Calculated properties

| Crystal | Symmetry | Case | Method | Cell volume per atom [Å^3/atom] |
|---|---|---|---|---|
| MgCu2Se2 | P-4m2 | +0.5% uniaxial strain along [100] | PBEsol | 19 |